First-principles data

r2SCAN+rVV10 predicts that the etch step *RuO2Cl + *Cl → RuO2Cl2(g) (the Ru is an adatom, and takes Cl from the terrace) on Ru(0001) + 6.0 Cl nm⁻² (terrace) (simulation cell with a 1.01 nm² cross-section parallel to the surface) (remark: the saddle may be that of another motion) has an interatomic Ru-Cl distance in the activated complex (bond made by the reaction) of 3.80 Å, a Ru-Cl distance at the transition state, a bond that the reaction breaks, shorter of two of 2.31 Å, a Ru–Cl distance at the saddle point, longer of two bonds broken by the reaction of 2.94 Å and an ω_imag at the TS, lower bound on its absolute value of 52 cm⁻¹.